{"formula": "Hf(NMe2)4 adsorbed on bare WC(0001), ending in W", "case": "coverage 1.14 per nm², intact", "xc": "vdW-DF2", "remark": "at best metastable, as a reacted form is lower in r2SCAN+rVV10", "d_min(N_ads-W_surf) [Å]": 2.47}